Simulation summary

Within DFT (r2SCAN), L21 TbCu2In is found to have a Tb 5d orbital occupancy per atom of 2.6, an occupied Tb 5d band center relative to the Fermi level of -2.32 eV, a Cu 3d orbital occupancy per atom of 9.7, an occupied Cu 3d band center relative to the Fermi level of -3.00 eV, an In 5s orbital occupancy per atom of 1.2 and an occupied In 5s band center relative to the Fermi level of -6.08 eV.
Within DFT (r2SCAN), orthorhombic Sr3Zn8 in Immm is found to have a ħω_p (intraband, unscreened) of 4.76 eV, a lowest bare plasma energy over all polarisations of 3.85 eV, an energy of the lowest plasmon mode of 10.49 eV, a −ε′/ε″ (633 nm) of 1.5, a total solar absorptance of an opaque surface of 26 % and a luminous transmittance of a 10 nm thick film of 40 %.
Within hybrid DFT (HSE06), cubic RbKTe in F-43m is found to have a calculated electronic band gap of 2.84 eV.
tetragonal Ag2ZnGeTe4 in I-42m was studied in r²SCAN+rVV10, where its DOS at EF equals 0.029 per eV per atom.
orthorhombic Zr4CO in Pnc2 was studied in DFT (r2SCAN), where its second-order elastic constant C11 equals 308 GPa, its second-order elastic constant C12 equals 87.6 GPa, its second-order elastic constant C13 equals 97.5 GPa, its second-order elastic constant C22 equals 272 GPa, its second-order elastic constant C23 equals 109 GPa and its second-order elastic constant C33 equals 283 GPa.
tetragonal Rb3AuCl2 in I4/mmm was studied in DFT (r2SCAN), where its r2SCAN band gap before spin-orbit correction equals 3.18 eV.
The 99Ru nuclear gamma resonance (NGR) spectrum of monoclinic Ca2RuSn2 in C2/m was studied in DFT (r2SCAN), where its δIS (Ru, rel. to Ru metal) equals -0.54 mm/s, its Mössbauer quadrupole coupling of ruthenium equals -0.35 mm/s, its electric field gradient Vzz at Ru equals -4.56 ×10²¹ V/m² and its electric field gradient asymmetry η at the ruthenium nucleus equals 0.09.
Within DFT (r2SCAN), apatite-type strontium chloride phosphate is found to have a bulk modulus divided by modulus of rigidity of 1.80, a P-wave velocity VP of 5.65 km/s, a transverse sound velocity of 3.19 km/s, a vm of 3.55 km/s, a Debye temperature (ΘD) of 433 K and an amorphous limit of the lattice thermal conductivity of 1.1 W/(m K).